Within PBEsol on rescaled r²SCAN geometries (VASP), As on In's site at the intrinsic stacking fault on (111) in InSb (F-43m) (charge 0, relative to its site in the bulk) (remark: not checked against measurements; the reference site may not be converged) is found to have an E_site at d = 0.5 Å from the fault center (cation-face side, hexagonal layer) of -0.040 eV and an E_site (hexagonal stacking, 3.3 Å from the fault midplane toward the anion face) of -0.007 eV.